First-principles data

C6H14N8O4S2 [C2/c] | r2SCAN+rVV10 | energy above hull 60 meV/atom | cohesive energy 4.42 eV/atom | density 1.67 g/cm³
intermetallic Mg4Pd2In5 [P2/m] | DFT-r2SCAN | mean Bader basin volume (Mg) 6.6 Å³ | mean Bader basin volume (Pd) 27.6 Å³ | mean Bader basin volume (In) 29.7 Å³
sodium lithium protactinium sulfide Na3LiPa2S6 [C2/m] | DFT-r2SCAN | energy above hull 1 meV/atom | cohesive energy 4.69 eV/atom | density 4.38 g/cm³ | formation energy with spin-orbit coupling -1.746 eV/atom
Li3Co(BO3)2 [P-1] | r2SCAN+U | magnetic moment 0.00 μB/atom
Na2SnF6 [P42/mnm] | DFT-r2SCAN | elastic constant (C11) 54.4 GPa | elastic constant (C12) 40.3 GPa | elastic constant (C13) 25.3 GPa | elastic constant (C33) 79.6 GPa | elastic constant (C44) 14.5 GPa | elastic constant (C66) 42.6 GPa
Y2C2Te [C2/c] | DFT-r2SCAN | mean interband ε2 from 800 to 2500 nm 22
Nb4Co2N [Fd-3m] | DFT-r2SCAN | electrons per atom (filled shells, Nb 4d) 4.1 | band centre from the Fermi level (filled shells, Nb 4d) -2.54 eV | electrons per atom (filled shells, Co 3d) 7.7 | band centre from the Fermi level (filled shells, Co 3d) -2.34 eV | electrons per atom (filled shells, N 2p) 4.0 | band centre from the Fermi level (filled shells, N 2p) -5.93 eV
intermetallic CaYCu10 [Pmmm] | DFT-r2SCAN | permittivity at 633 nm (ε1) -9.6 | permittivity at 633 nm (ε2) 9.5
chromium antimonate (CrSbO4) [Cmmm] | r2SCAN+U | magnetic moment 0.00 μB/atom
Sr2ZnSbO6 [R-3] | DFT-r2SCAN | width of hyperbolic range 0.00 eV | mean interband ε2 from 800 to 2500 nm 4.1
Pr2O2(CO3) [Cmcm] | r2SCAN shifted to the HSE06 gap | refractive index at long wavelengths 1.86 | electronic permittivity 3.46 | refractive index at 589 nm 1.89 | birefringence at long wavelengths 0.085 | birefringence at 589 nm 0.090 | Abbe number 47
cesium rhenium selenide Cs4Re6Se13 [C2/c] | r2SCAN+rVV10 | electron density of states mass 2.1 m_e | effective density of conduction states at 300 K 7.6e+19 per cm³ | distance to the next conduction band 0.09 eV | hole mass 1.9 m_e | hole density of states mass 2.1 m_e | effective density of valence states at 300 K 7.6e+19 per cm³
Sr2Pt4InSb3 [P-4m2] | DFT-r2SCAN | reflectance (450 nm) 37 % | reflectance (550 nm) 55 % | reflectance (633 nm) 54 % | reflectance (650 nm) 54 %
scandium cobalt antimonide ScCo2Sb [Fm-3m], Sb-121 Mossbauer data | DFT-r2SCAN | isomer shift against InSb (Sb) 3.86 mm/s | quadrupole coupling (Sb) 0.00 mm/s
yttrium vanadium fluoride YVF5 [C2/c] | r2SCAN+U | electrons per atom (filled shells, Y 4d) 0.9 | band centre from the valence band top (filled shells, Y 4d) -7.03 eV | electrons per atom (filled shells, V 3d) 3.4 | band centre from the valence band top (filled shells, V 3d) -0.78 eV | electrons per atom (filled shells, F 2p) 5.6 | band centre from the valence band top (filled shells, F 2p) -6.43 eV
sodium manganese osmium oxide Na2MnOsO6 [I4/m] | r2SCAN+U | theoretical band gap 0.00 eV